First-principles data

Formula, Symmetry, System, Theory, Remark, "Initial-state chemical shift of the silicon 2p binding energy, referenced to the perfect lattice, for the atom with the higher value of 2 distinct kinds lying 4.0 Å from the centre of the defect [eV]", "Initial-state Si 2p core-level binding-energy shift relative to the perfect crystal, averaged over 2 atoms 4.1 Å from the defect center [eV]", "Si 2p binding energy shift from the defect-free crystal in the initial-state approximation, for one atom 4.9 Å from the defect centre (lower value of 2 site types at this distance) [eV]", "Mean Si 2p BE shift vs. defect-free bulk in the initial-state approximation (2 atoms 4.9 Å from the defect centre, higher-valued of 2 groups at this distance) [eV]"
diamond cubic Si, Fd-3m, "Pt on Si's site next to Sb on Si's site, charge -1", r2SCAN meta-GGA, such values missed their lab check; the ground state's spin is unsure; one k-point can split like atoms by about 0.3 eV; the frozen core may make Si's shifts 10 to 20% too large, -0.17, -0.41, -0.56, -0.46